{"formula": "Cu", "sg": "Fm-3m, no. 225", "case": "ordered alloy formed by replacing 1 out of every 16 Cu atoms with Bi, neutral Cu15Bi cell of symmetry Im-3m, in tension along [110], other stresses relaxed", "xc": "r²SCAN", "transverse strain along [001] at 1% tensile strain [%]": -0.9, "transverse strain along [001] at 2.5% tensile strain [%]": -2.2, "transverse strain along [001] at 5% tensile strain [%]": -4.7, "transverse strain along [001] at 6.2% tensile strain [%]": -5.9, "transverse strain along [001] at 6.9% tensile strain [%]": -6.6, "transverse strain along [001] at 7.5% tensile strain [%]": -7.3}
{"formula": "BN", "sg": "P6_3mc, no. 186", "case": "wurtzite structure, in tension along [10-10], other stresses relaxed", "xc": "r²SCAN", "transverse strain along [-12-10] at 11.2% tensile strain [%]": -1.0, "transverse strain along [-12-10] at 11.9% tensile strain [%]": -1.0, "transverse strain along [-12-10] at 12.5% tensile strain [%]": -1.1}
{"formula": "Mo", "sg": "Im-3m", "case": "ordered alloy with Ga on 1 of 16 Mo sites, neutral Mo15Ga cell of symmetry Pm-3m, in tension along [100], other stresses relaxed", "xc": "r²SCAN", "lateral strain normal to both the tensile axis and [010] at 1% elongation [%]": -0.3, "lateral strain normal to both the tensile axis and [010] at 2.5% elongation [%]": -0.7, "lateral strain normal to both the tensile axis and [010] at 5% elongation [%]": -1.3, "lateral strain normal to both the tensile axis and [010] at 7.5% elongation [%]": -2.0, "lateral strain normal to both the tensile axis and [010] at 10% elongation [%]": -2.8, "lateral strain normal to both the tensile axis and [010] at 12.5% elongation [%]": -3.6}
{"formula": "Sb2Te3", "sg": "R-3m, no. 166", "case": "tetradymite structure, in tension along [0001], other stresses relaxed", "xc": "r2SCAN+rVV10", "transverse strain along [2-1-10] at 1% tensile strain [%]": -0.2, "transverse strain along [2-1-10] at 2.5% tensile strain [%]": -0.4, "transverse strain along [2-1-10] at 5% tensile strain [%]": -0.7, "transverse strain along [2-1-10] at 7.5% tensile strain [%]": -0.9, "transverse strain along [2-1-10] at 8.8% tensile strain [%]": -1.0, "transverse strain along [2-1-10] at 10% tensile strain [%]": -1.0}
{"formula": "scandium nitride ScN", "sg": "Fm-3m, no. 225", "case": "in tension along [110], other stresses relaxed", "xc": "r²SCAN", "remark": "past the first instability in r2SCAN", "lateral strain normal to both the tensile axis and [001] at 7.5% elongation [%]": -0.5, "lateral strain normal to both the tensile axis and [001] at 10% elongation [%]": -0.5, "lateral strain normal to both the tensile axis and [001] at 12.5% elongation [%]": -0.4, "lateral strain normal to both the tensile axis and [001] at 15% elongation [%]": -0.2, "lateral strain normal to both the tensile axis and [001] at 17.5% elongation [%]": 0.0, "lateral strain normal to both the tensile axis and [001] at 20% elongation [%]": 0.3}
{"formula": "InAs", "sg": "F-43m", "case": "in compression along [110], other stresses relaxed", "xc": "r²SCAN", "remark": "past the first instability in r2SCAN", "lateral strain normal to both the load axis and [001] at 14% axial compression [%]": 0.9, "lateral strain normal to both the load axis and [001] at 16% axial compression [%]": 1.1, "lateral strain normal to both the load axis and [001] at 18% axial compression [%]": 1.9, "lateral strain normal to both the load axis and [001] at 19% axial compression [%]": 2.8, "lateral strain normal to both the load axis and [001] at 20% axial compression [%]": 5.2}
{"formula": "intermetallic CoAl", "sg": "Pm-3m, no. 221", "case": "under a constant hydrostatic tension of 2 GPa, in tension along [111], other stresses relaxed, stress and strain counted from the hydrostatic state", "xc": "r²SCAN", "remark": "run without spin, though a magnetic state lies lower at the highest stress", "lateral strain normal to both the tensile axis and [1-10] at 30% elongation [%]": -5.2, "lateral strain normal to both the tensile axis and [1-10] at 32.5% elongation [%]": -5.6}
{"formula": "HfN", "sg": "Fm-3m", "case": "in tension along [110], other stresses relaxed", "xc": "r²SCAN", "remark": "past the first instability in r2SCAN", "lateral strain normal to both the tensile axis and [001] at 20% elongation [%]": -5.1, "lateral strain normal to both the tensile axis and [001] at 22.5% elongation [%]": -5.4, "lateral strain normal to both the tensile axis and [001] at 25% elongation [%]": -5.7, "lateral strain normal to both the tensile axis and [001] at 27.5% elongation [%]": -5.9, "lateral strain normal to both the tensile axis and [001] at 30% elongation [%]": -6.0, "lateral strain normal to both the tensile axis and [001] at 32.5% elongation [%]": -6.0}
{"formula": "hafnium sulfide HfS2", "sg": "P-3m1, no. 164", "case": "1T polytype, in tension along [0001], other stresses relaxed", "xc": "r2SCAN+rVV10", "transverse strain along [2-1-10] at 1% tensile strain [%]": 0.0, "transverse strain along [2-1-10] at 2.5% tensile strain [%]": -0.1, "transverse strain along [2-1-10] at 5% tensile strain [%]": -0.1, "transverse strain along [2-1-10] at 7.5% tensile strain [%]": -0.1, "transverse strain along [2-1-10] at 8.8% tensile strain [%]": -0.2, "transverse strain along [2-1-10] at 10% tensile strain [%]": -0.2}
{"formula": "vanadium nitride VN", "sg": "Fm-3m, no. 225", "case": "in tension along [111], other stresses relaxed", "xc": "r²SCAN", "remark": "in r2SCAN the structure is unstable, or nearly so, even before it's strained", "lateral strain normal to both the tensile axis and [1-10] at 45% elongation [%]": -8.8, "lateral strain normal to both the tensile axis and [1-10] at 47.5% elongation [%]": -9.2, "lateral strain normal to both the tensile axis and [1-10] at 50% elongation [%]": -9.4, "lateral strain normal to both the tensile axis and [1-10] at 52.5% elongation [%]": -9.6, "lateral strain normal to both the tensile axis and [1-10] at 55% elongation [%]": -9.8, "lateral strain normal to both the tensile axis and [1-10] at 57.5% elongation [%]": -10.0}
{"formula": "aluminum nitride AlN", "sg": "P6_3mc, no. 186", "case": "ordered alloy formed by replacing 1 out of every 8 N atoms with Te, wurtzite structure, neutral Al8N7Te cell of symmetry P3m1, in tension along [0001], other stresses relaxed", "xc": "r²SCAN", "remark": "the structure may change to another form before the highest stress", "lateral strain normal to both the tensile axis and [2-1-10] at 19.6% elongation [%]": -1.6, "lateral strain normal to both the tensile axis and [2-1-10] at 20% elongation [%]": -1.6, "lateral strain normal to both the tensile axis and [2-1-10] at 20.6% elongation [%]": -1.6, "lateral strain normal to both the tensile axis and [2-1-10] at 21.2% elongation [%]": -1.6, "lateral strain normal to both the tensile axis and [2-1-10] at 22.5% elongation [%]": -1.6}
{"formula": "Si2N2O", "sg": "Cmc2_1, no. 36", "case": "sinoite structure, axes c < b < a, in tension along [100], other stresses relaxed", "xc": "r²SCAN", "transverse strain along [010] at 15% tensile strain [%]": -5.1, "transverse strain along [010] at 17.5% tensile strain [%]": -5.9, "transverse strain along [010] at 20% tensile strain [%]": -6.8, "transverse strain along [010] at 22.5% tensile strain [%]": -7.5, "transverse strain along [010] at 25% tensile strain [%]": -8.4, "transverse strain along [010] at 27.5% tensile strain [%]": -9.1}
{"formula": "intermetallic FeAl", "sg": "Pm-3m, no. 221", "case": "in tension along [110], other stresses relaxed", "xc": "r²SCAN", "remark": "a lower, probably false magnetic state was set aside; run without spin, though a magnetic state lies lower at the highest stress; past the first instability in r2SCAN", "lateral strain normal to both the tensile axis and [001] at 7.5% elongation [%]": 0.3, "lateral strain normal to both the tensile axis and [001] at 10% elongation [%]": 0.2, "lateral strain normal to both the tensile axis and [001] at 12.5% elongation [%]": 0.1, "lateral strain normal to both the tensile axis and [001] at 15% elongation [%]": 0.1, "lateral strain normal to both the tensile axis and [001] at 17.5% elongation [%]": 0.0, "lateral strain normal to both the tensile axis and [001] at 20% elongation [%]": -0.1}
{"formula": "TiN", "sg": "Fm-3m", "case": "ordered alloy with Zr on 1 of 8 Ti sites, neutral Ti7ZrN8 cell of symmetry Fm-3m, in tension along [100], other stresses relaxed", "xc": "r²SCAN", "lateral strain normal to both the tensile axis and [010] at 1% elongation [%]": -0.2, "lateral strain normal to both the tensile axis and [010] at 2.5% elongation [%]": -0.4, "lateral strain normal to both the tensile axis and [010] at 5% elongation [%]": -0.8, "lateral strain normal to both the tensile axis and [010] at 7.5% elongation [%]": -1.2, "lateral strain normal to both the tensile axis and [010] at 10% elongation [%]": -1.5, "lateral strain normal to both the tensile axis and [010] at 12.5% elongation [%]": -1.8}
{"formula": "molybdenum silicide Mo5Si3", "sg": "I4/mcm, no. 140", "case": "W5Si3-type structure, in tension along [110], other stresses relaxed", "xc": "r²SCAN", "remark": "past the first instability in r2SCAN", "transverse strain along [001] at 12.5% tensile strain [%]": -2.9, "transverse strain along [001] at 15% tensile strain [%]": -3.5, "transverse strain along [001] at 17.5% tensile strain [%]": -4.0, "transverse strain along [001] at 20% tensile strain [%]": -4.5, "transverse strain along [001] at 22.5% tensile strain [%]": -4.8}
{"formula": "zirconium carbide ZrC", "sg": "Fm-3m, no. 225", "case": "in tension along [111], other stresses relaxed", "xc": "r²SCAN", "lateral strain normal to both the tensile axis and [1-10] at 15% elongation [%]": -2.1}
{"formula": "Ag3Sn", "sg": "Pmmn", "case": "D0a structure, axes b < c < a, in tension along [100], other stresses relaxed", "xc": "r²SCAN", "transverse strain along [010] at 10% tensile strain [%]": -2.4, "transverse strain along [010] at 12.5% tensile strain [%]": -2.7}
{"formula": "Ru", "sg": "P6_3/mmc, no. 194", "case": "in tension along [2-1-13], other stresses relaxed", "xc": "r²SCAN", "transverse strain along [01-10] at 1% tensile strain [%]": -0.2, "transverse strain along [01-10] at 2.5% tensile strain [%]": -0.5, "transverse strain along [01-10] at 5% tensile strain [%]": -1.0}